{"formula": "TiW5Cr6", "sg": "Immm", "xc": "DFT (r2SCAN)", "d ln M/d ln V": 7.63, "inverse volume compressibility [GPa]": 259}
{"formula": "MnRh5B2", "sg": "Immm", "xc": "DFT (r2SCAN)", "d ln M/d ln V": 0.60, "inverse volume compressibility [GPa]": 219}